{"compound": "A15 Cr3Ge", "system": "+1% uniaxial strain along [111]", "method": "MACE-MPA-0 (machine-learned potential)", "volume [Å³ per atom]": 12}
{"compound": "CsRb3P2Cl10", "space_group": "Pmm2", "method": "PET-MAD-S 1.6 (machine-learned potential)", "shear modulus (Hill average) [GPa]": 7.33, "Young's modulus (Hill average) [GPa]": 18.57, "Poisson's ratio (Hill average)": 0.266, "longitudinal speed of sound in a polycrystal [km/s]": 2.922, "transverse speed of sound in a polycrystal [km/s]": 1.650, "elastic Debye temperature [K]": 173.9}
{"compound": "HfZn3Ga3", "space_group": "R-3m", "method": "WC", "density of states within about 0.2 eV of the Fermi level [states/eV per atom]": 0.273}
{"compound": "Y4SeTe5", "space_group": "C2/m", "system": "-2.4% biaxial strain in the (010) plane", "method": "HSE06", "volume [Å³ per atom]": 33}
{"compound": "Ca2NiN2", "space_group": "C2/m", "system": "-1% uniaxial strain along [010]", "method": "HISS", "remark": "doubtful", "theoretical band gap [eV]": 0.9}
{"compound": "SnS", "space_group": "P21/m", "method": "r2SCAN+rVV10", "formation energy [eV per atom]": -0.5, "experimental value": "SnS (Pnma): formation enthalpy -100 kJ/mol (298 K)"}
{"compound": "Rb2RuF6", "space_group": "P-3m1", "method": "PBEsol", "density [g/cm³]": 4.391, "mean distance to the nearest neighbour [Å]": 2.158, "lattice constant a [Å]": 5.917, "lattice constant c [Å]": 4.813, "mean distance from the Rb site to its 12 nearest neighbours [Å]": 2.996}
{"compound": "TiCoRhSi", "space_group": "Cmmm", "system": "+2% biaxial strain in the (001) plane", "method": "r²SCAN", "lattice constant a [Å]": 5.600, "lattice constant b [Å]": 6.831, "lattice constant c [Å]": 10.84, "density [g/cm³]": 7.618, "mean distance to the nearest neighbour [Å]": 2.580, "shortest distance from Ti to its first shell of neighbours [Å]": 2.555}
{"compound": "Mg8SeTe7", "space_group": "Fmm2", "system": "-0.75% biaxial strain in the (100) plane", "method": "r²SCAN", "mean electron effective mass [electron masses]": 0.23}
{"compound": "GaBPAs", "space_group": "R3m", "system": "+2.4% biaxial strain in the (0001) plane", "method": "BEEF-vdW", "lowest optical phonon at the zone centre (negative if imaginary) [cm⁻¹]": 99.24}
{"compound": "Cs2KYBr6", "space_group": "Fm-3m", "system": "+3.6% biaxial strain in the (001) plane", "method": "PBEsol", "energy relative to the unstrained cell [meV/atom]": 10.21, "mean in-plane stress, positive in tension [GPa]": 1.100}
{"compound": "Rb4KNaBi2", "space_group": "P-6m2", "method": "PET-OMAD-S (machine-learned potential)", "shear modulus (Hill average) [GPa]": 6.67, "Young's modulus (Hill average) [GPa]": 16.56, "elastic constant C11 [GPa]": 21.34, "elastic constant C12 [GPa]": 7.51, "elastic constant C13 [GPa]": 4.78, "elastic constant C33 [GPa]": 19.83}
{"compound": "GaSiO3", "space_group": "P-31m", "system": "+1.5% shear strain between [1-100] and [0001]", "method": "HLE17", "mean electron effective mass [electron masses]": 0.42}
{"compound": "LiTlO", "space_group": "Pmmn", "method": "HSE06", "formation energy [eV per atom]": -1.2}
{"compound": "FeCu2Ga", "space_group": "P4/mmm", "method": "r²SCAN", "remark": "doubtful", "formation energy [eV per atom]": 0.0}
{"compound": "Cs2HfF4Br2", "space_group": "C2/m", "method": "PBEsol", "lowest optical phonon at the zone centre (negative if imaginary) [cm⁻¹]": 19.56}
{"compound": "Au8In", "space_group": "I4/mmm", "system": "-2.25% uniaxial strain along [110], other dimensions held", "method": "r²SCAN", "energy relative to the unstrained cell [meV/atom]": 4.727, "uniaxial stress, positive in tension [GPa]": -3.860}
{"compound": "Mn2CoMg", "space_group": "F-43m", "method": "PBEsol+SOC", "remark": "not the ground state", "theoretical band gap [eV]": 0.0}
{"compound": "C2HgN2S2", "space_group": "Cmce", "method": "mBEEF", "remark": "doubtful: it includes the strain energy of another functional's geometry", "formation energy [eV per atom]": 0.6, "experimental value": "C2HgN2S2 (thiocyanate, C2/m): formation enthalpy 48 kcal/mol (single crystal)"}
{"compound": "zinc-blende SiGe", "space_group": "F-43m", "method": "PBEsol", "volume [Å³ per atom]": 21}
{"compound": "In5BAs6", "space_group": "Pm", "method": "PBEsol", "volume [Å³ per atom]": 25}
{"compound": "Ca2Au3Ga", "space_group": "R-3m", "method": "HSE06", "formation energy [eV per atom]": -0.6}
{"compound": "ZrTe2 (zirconium ditelluride)", "space_group": "P63mc", "system": "+3.6% uniaxial strain along [11-20]", "method": "HSE06+D3(BJ)", "theoretical band gap [eV]": 0.0}
{"compound": "Ta2IrGe2", "space_group": "P4/mbm", "method": "r²SCAN", "volume [Å³ per atom]": 16}
{"compound": "NbNi2", "space_group": "Fd-3m", "system": "-1.6% biaxial strain in the (001) plane", "method": "PET-OMat-S (machine-learned potential)", "volume [Å³ per atom]": 13}
{"compound": "RhPt3", "space_group": "Pm-3m", "system": "+2.4% biaxial strain in the (001) plane", "method": "r²SCAN", "remark": "without LO-TO splitting", "highest zone-center phonon frequency [cm⁻¹]": 198}
{"compound": "Cs2Cu2HfSe4", "space_group": "C2", "method": "SCAN+rVV10", "remark": "doubtful: it includes the strain energy of another functional's geometry", "energy relative to the C222 order with 100% unlike pairs [meV/atom]": 142.2}
{"compound": "GaAl2BN4", "space_group": "Imm2", "method": "r²SCAN", "volume [Å³ per atom]": 10}
{"compound": "Sn3S4Te2", "space_group": "P3m1", "method": "rev-vdW-DF2", "formation energy [eV per atom]": -0.3}
{"compound": "MgGa2GeO6", "space_group": "R-3", "method": "PBEsol", "volume [Å³ per atom]": 10}
{"compound": "C40H42", "space_group": "P-1", "method": "rVV10", "mean electron effective mass [electron masses]": 3.38}
{"compound": "TaMoFe4", "space_group": "P-3m1", "system": "+2.4% biaxial strain in the (0001) plane", "method": "TM", "density of states within about 0.4 eV of the Fermi level [states/eV per atom]": 1.202, "spin polarisation near the Fermi level [%]": -5.78, "largest spin moment on one atom [μB]": 1.434}